DFT results

Crystal, Method, Remark, Formation energy referenced to gas-phase CH₄ and H₂ [eV]
CH₃CH₂CH/Ru(101̄5), RPBE//rev-vdW-DF2, the same calculation in rev-vdW-DF2 missed its lab check, 2.42